We ran DFT (r2SCAN) on O6 Pd1 Sb2 (#136) and found that its density is 6.89 g/cm³, its energy above competing phases is -3 meV/atom and its cohesive energy is 4.15 eV/atom.